Computed values

[r2SCAN meta-GGA] Ga4TeSeS2, sheet (remark: doubtful: the cell and its end members may not have kept one structure): mixing enthalpy ΔH_mix with respect to Ga2SeS and Ga2TeS in the same 2D structure = -0.041 meV per atom
[DFT (PBEsol)] trigonal PdNi2 [P-3m1] (remark: without LO-TO splitting): highest-frequency Γ mode without LO–TO splitting = 273 cm⁻¹
[DFT (PBE)] trigonal Ba2SrZr3O9 [P-3m1], La atom occupying a Ba lattice site (LaBa), substitution level 1/4: lattice parameter a = 5.952 Å, lattice parameter c = 7.294 Å, ⟨dNN⟩ (dopant site, 12-fold coordination) = 2.952 Å, volume change per atom = -0.443 %
[DFT (PBEsol)] γ-Si3N4 [Fd-3m]: calculated band gap = 3.28 eV [observed: band gap = 4.8 eV (c (cubic))]
[DFT (PBEsol)] orthorhombic TiNbSi2 [Immm], (100) surface, film thickness 7.2 Å: near-Fermi-level density of states (DOS, window half-width ≈ 0.2 eV) = 0.697 states/eV per atom
[PBE+D3(BJ)] HfTiS2Se2 [P2/m]: average spacing between neighboring layers = 5.825 Å
[DFT (PBEsol)] tetragonal MgZnSe2 [P-4m2]: electron effective mass m* = 0.14 m_0
[DFT-LDA] tetragonal Cu2STe [P4mm]: near-Fermi-level density of states (DOS, window half-width ≈ 0.4 eV) = 0.545 states/eV per atom